Calculated properties

When C_i diffusion in cubic RuTi [#221] (under 1 bar each of CH4 and H2, as if the solution stayed dilute and no compound formed) is calculated with PBEsol + harmonic transition-state theory on rescaled r²SCAN geometries and vibrations (remark: not checked against measurements), the log10 of the permeability in atoms/(m s) (100 °C) is -28.2, the log10 of the permeability in atoms/(m s) (400 °C) is -3.2 and the log10 of the permeability in atoms/(m s) (800 °C) is 8.6. We ran r²SCAN + harmonic transition-state theory on F_i diffusion in tetragonal MoSi2 [#139] (in the fastest direction, within the (001) plane, under 1 bar of F2, as if the solution stayed dilute and no compound formed) (remark: not checked against measurements) and found that its log10 of the permeability in atoms/(m s) (100 °C) is -21.4, its log10 of the permeability in atoms/(m s) (400 °C) is -3.7 and its log10 of the permeability in atoms/(m s) (800 °C) is 4.5.